Computed values

Formula, System, Method, Remark, Result
reaction dmpd* → CH3C(CH)CHC(CH2)CH3* + H* on Ru(0001), "dmpd: 2,4-dimethylpentadienyl", harmonic transition-state theory on rev-vdW-DF2, this method missed its lab check on barriers, "log10 of the forward rate constant in s⁻¹ (200 °C) 10.8; log10 of the forward rate constant in s⁻¹ (300 °C) 11.2; log10 of the forward rate constant in s⁻¹ (400 °C) 11.5; log10 of the backward rate constant in s⁻¹ (300 °C, per site at unit coverages) 6.9"
breakdown of Al(CH₃)₃ already adsorbed on molybdenum (111) into Al(CH₃)₂* and CH₃*, -, harmonic transition-state theory on r2SCAN+rVV10//rev-vdW-DF2, the same calculation in rev-vdW-DF2 missed its lab check on barriers, "log10 of the forward rate constant in s⁻¹ (200 °C) 8.2; log10 of the forward rate constant in s⁻¹ (300 °C) 9.0; log10 of the forward rate constant in s⁻¹ (400 °C) 9.6; log10 of the backward rate constant in s⁻¹ (300 °C, per site at unit coverages) 8.6; log10 of the reaction probability per collision from the gas (300 °C) 0.0"